First-principles data

## La₂Pd₂O₇ [No. 227]
r2SCAN results
elastic shear modulus: 78 GPa
elastic modulus (E): 203 GPa